DFT results

- Mg3Ge2CN6 in C2/m: TPSS (remark: doubtful: it includes the strain energy of another functional's geometry) mixing energy relative to MgCN2 and MgGeN2 in the R-3m structure 333.9 meV atom⁻¹